Computed values

Compound; Symmetry; Case; Functional; Remark; Result
TaTiMoPd; P4mm; +3% shear strain between [100] and [001]; PET-MAD-S 1.6 (machine-learned potential); -; "energy relative to the unstrained cell 2.938 meV/atom; shear stress 1.861 GPa"
trigonal La3TiAl2O9; P-3m1, no. 164; (11-20) biaxial strain, ε_∥ = +3%, ε_⊥ = 0; MACE-MPA-0 (machine-learned potential); -; "energy relative to the unstrained cell 28.39 meV/atom; mean in-plane stress, positive in tension 12.32 GPa"
rock salt GaN; -; +0.75% (110) biaxial strain; GFN1-xTB (tight binding); -; "energy relative to the unstrained cell 0.898 meV/atom; mean in-plane stress, positive in tension 1.571 GPa"
Sn6GeSi5; P3m1; +1.5% biaxial strain in the (11-20) plane; GFN1-xTB (tight binding); -; "energy relative to the unstrained cell 4.346 meV/atom; mean in-plane stress, positive in tension 1.694 GPa"
tetragonal Ba2ScTaO6; P4/mmm, no. 123; under uniaxial strain of -1.5% in the [001] direction; PET-OMat-S (machine-learned potential); -; "energy relative to the unstrained cell 2.032 meV/atom; uniaxial stress, positive in tension -3.080 GPa"
orthorhombic ScNi2Pt2Au; Imm2, no. 44; +2.4% (001) biaxial strain; r2SCAN+rVV10; doubtful; energy relative to the unstrained cell 14.30 meV/atom
hexagonal Ag9InSn2; P-6m2, no. 187; -1.5% (0001) biaxial strain; DFT-r2SCAN; doubtful; energy relative to the unstrained cell 4.521 meV/atom
C10H8BrN3O2; P21/m; +1% biaxial strain in the (001) plane; rVV10; -; "energy relative to the unstrained cell 0.224 meV/atom; mean in-plane stress, positive in tension 0.314 GPa"
trigonal Mo2SSe3; P3m1, no. 156; +1.5% (0001) biaxial strain; PET-OMat-S+D3(BJ) (machine-learned potential); -; "energy relative to the unstrained cell 5.877 meV/atom; mean in-plane stress, positive in tension 3.233 GPa"
rhombohedral Cu2NbVO6; R3, no. 146; under uniaxial strain of -4.5% in the [0001] direction; DFT-r2SCAN; -; "energy relative to the unstrained cell 10.57 meV/atom; uniaxial stress, positive in tension -6.791 GPa"
Ag2GeSTe2; Cmc21; -0.8% uniaxial strain along [100]; DFT-PBEsol; -; "energy relative to the unstrained cell 0.177 meV/atom; uniaxial stress, positive in tension -0.283 GPa"
tetragonal ScTiPd6; P4/mmm, no. 123; -2% (001) biaxial strain; DFT-r2SCAN; -; "energy relative to the unstrained cell 8.159 meV/atom; mean in-plane stress, positive in tension -4.774 GPa"